Simulation summary

amorphous SiO2 between Ru(0001) electrodes with 1.1 more O per nm², Ru atom (bonded to 1 F at 2.42 Å and 9 Ru at 2.57 to 2.77 Å; bonded to the added F; in the electrode's outer plane) at F on O's site (2.4 Å into the amorphous SiO2 from the electrode's outer plane) in a stack; PBEsol ΔSCF on r2SCAN geometries (remark: atoms' shifts narrowly missed their lab check; one small model of the interface); ΔBE (Ru 3d, Fermi-referenced solid minus vacuum-referenced RuO4 gas): -14.97 eV; ΔBE of Ru 3d (reference: mean line inside the electrode, defect absent): -0.38 eV; Ru 3d core-level shift in the initial-state approximation, relative to the average for atoms inside the electrode in the absence of the defect: -0.26 eV; core-hole relaxation part of the Ru 3d chemical shift with respect to the average line inside the electrode in the pristine structure: -0.12 eV
Ru(0001)/amorphous HfO2/Ru(0001) stack, Ru atom (bonded to 9 Ru at 2.54 to 2.75 Å and 1 Hf at 2.69 Å; in the electrode's outer plane) in a stack; r2SCAN ΔSCF (remark: atoms' shifts narrowly missed their lab check; one small model of the interface; the stack has a lower, rebuilt form); ΔBE (Ru 3d, Fermi-referenced solid minus vacuum-referenced RuO4 gas): -15.65 eV; shift in Ru 3d binding energy from its average over the electrode's interior ruthenium atoms: -0.51 eV